DFT results

Compound  Space group  Case  Theory  Remark  Result
Mg-Nb compound MgNb₂  P6₃/mmc, no. 194  -  MACE-MPA-0 (machine-learned potential)  -  lowest zone-center optical phonon frequency (negative if imaginary) -39.22 cm^-1
Ruddlesden-Popper Ba₂SnO₄  I4/mmm, no. 139  -  GGA-PBEsol  -  lowest zone-center optical phonon frequency (negative if imaginary) 90.01 cm^-1
yttrium lutetium chloride (YLuCl₆)  -  2D sheet, biaxially strained in plane by +3%  GGA-PBEsol  -  lowest zone-center optical phonon frequency (negative if imaginary) 49.65 cm^-1
anti-CdCl2-type Cs₂O  -  biaxially strained by +2.4% in the (0001) plane, cell otherwise fixed  r²SCAN  -  lowest zone-center optical phonon frequency (negative if imaginary) 50.02 cm^-1; one-third of the trace of the high-frequency dielectric tensor 3.943; directionally averaged long-wavelength refractive index 1.986
K2PdF4  I4/mmm  -  MACE-MPA-0 (machine-learned potential)  -  lowest zone-center optical phonon frequency (negative if imaginary) 72.84 cm^-1
CrPtSe2  P-3m1  -  MACE-MPA-0 (machine-learned potential)  -  lowest zone-center optical phonon frequency (negative if imaginary) -35.83 cm^-1
GaAlSb2  Cm  -  PET-MAD-S 1.6 (machine-learned potential)  -  lowest zone-center optical phonon frequency (negative if imaginary) 43.40 cm^-1
ZrSSe  P3m1, no. 156  +1.2% uniaxial deformation along [112̄0]  GFN1-xTB (tight binding)  doubtful: it relaxed to a cell whose proportions differ from the given one's by over 8%  lowest zone-center optical phonon frequency (negative if imaginary) 120.6 cm^-1
chalcopyrite ZnSnAs₂  -  at 1.5 GPa  PET-OMat-S (machine-learned potential)  -  lowest zone-center optical phonon frequency (negative if imaginary) 54.66 cm^-1
W-Mo-Ag-Al compound WMoAgAl₅  P4/mmm, no. 123  -  EAM (force field)  -  lowest zone-center optical phonon frequency (negative if imaginary) 70.21 cm^-1
Ge3In2O6  I4/mmm  -  GGA-PBEsol  -  lowest zone-center optical phonon frequency (negative if imaginary) -184.0 cm^-1
Nb₂AlC MAX phase  -  at 3 GPa  GGA-PBE  -  lowest zone-center optical phonon frequency (negative if imaginary) 84.92 cm^-1
Ga2CS  R3m  -  MS2  -  lowest zone-center optical phonon frequency (negative if imaginary) 99.21 cm^-1
ordered SnHf₀.₅Ti₀.₅O₃  I4mm, no. 107  -  MACE-MPA-0 (machine-learned potential)  -  lowest zone-center optical phonon frequency (negative if imaginary) -57.33 cm^-1
coesite (SiO₂)  C2/c, no. 15  biaxially strained by -4.5% in the (001) plane, cell otherwise fixed  MACE-MPA-0 (machine-learned potential)  -  lowest zone-center optical phonon frequency (negative if imaginary) 83.01 cm^-1
scandium niobium silicide (ScNbSi₂)  Pmn2₁, no. 31  biaxial ε_∥ = +2.4%, (010) plane  GGA-PBEsol  -  lowest zone-center optical phonon frequency (negative if imaginary) 145.8 cm^-1
indium telluride (InTe)  R3m, no. 160  fixed InSe cell  PBE+D3  -  lowest zone-center optical phonon frequency (negative if imaginary) 34.50 cm^-1
Y-Au-Tl compound YAu₂Tl  Fm3̄m, no. 225  -  AM05  -  lowest zone-center optical phonon frequency (negative if imaginary) 81.76 cm^-1
NbSi4C5  I-4m2  -  GFN1-xTB (tight binding)  -  lowest zone-center optical phonon frequency (negative if imaginary) 120.0 cm^-1
barium lead oxide (BaPbO₃)  Imma, no. 74  +1% uniaxial deformation along [100]  r²SCAN  -  lowest zone-center optical phonon frequency (negative if imaginary) 50.52 cm^-1
iridium cobalt nickel silicide (Ir₂CoNi₅Si₈)  Pm, no. 6  -  MACE-MPA-0 (machine-learned potential)  -  lowest zone-center optical phonon frequency (negative if imaginary) 77.31 cm^-1
Ag-Al compound Ag₃Al₄  I4/mmm, no. 139  -  PET-OMAD-S (machine-learned potential)  -  lowest zone-center optical phonon frequency (negative if imaginary) 58.51 cm^-1
scandium gallium oxide (ScGaO₃)  R32, no. 155  biaxial ε_∥ = +1.2%, (0001) plane  SevenNet-l3i5 (machine-learned potential)  -  lowest zone-center optical phonon frequency (negative if imaginary) 151.4 cm^-1
zirconium sulfide (ZrS₂)  -  2D sheet, fixed TaS₂ cell  SevenNet-l3i5 (machine-learned potential)  -  lowest zone-center optical phonon frequency (negative if imaginary) 208.1 cm^-1
Hf₄Al₂CN  P3̄m1, no. 164  -  PET-OMat-S (machine-learned potential)  -  lowest zone-center optical phonon frequency (negative if imaginary) 51.11 cm^-1
TaVS5  I4mm  -  PET-OMAD-S (machine-learned potential)  -  lowest zone-center optical phonon frequency (negative if imaginary) -44.28 cm^-1
ordered Sn₀.₂₅Si₀.₂₅Ge₀.₅  R3m, no. 160  -  vdW-DF2  -  lowest zone-center optical phonon frequency (negative if imaginary) 49.58 cm^-1
ordered Mg₀.₂₅Cd₀.₅Zn₀.₂₅O  P3m1, no. 156  -  SevenNet-l3i5 (machine-learned potential)  -  lowest zone-center optical phonon frequency (negative if imaginary) 44.50 cm^-1
lithium tin nitride (Li₂SnN₂)  P3̄m1, no. 164  +1.5% uniaxial deformation along [0001]  GGA-PBEsol  -  lowest zone-center optical phonon frequency (negative if imaginary) 252.0 cm^-1; one-third of the trace of the high-frequency dielectric tensor 6.287; directionally averaged long-wavelength refractive index 2.507; optical birefringence (extraordinary minus ordinary) -0.285
molybdenum selenide (MoSe₂)  -  2D sheet  optB86b-vdW  -  lowest zone-center optical phonon frequency (negative if imaginary) 164.1 cm^-1
Sr2PbNbO6  P4/mmm  -  MACE-MPA-0 (machine-learned potential)  -  lowest zone-center optical phonon frequency (negative if imaginary) -208.6 cm^-1
cesium tin bromide (Cs₂SnBr₆)  Fm3̄m, no. 225  -  PET-OMat-S (machine-learned potential)  -  lowest zone-center optical phonon frequency (negative if imaginary) 19.39 cm^-1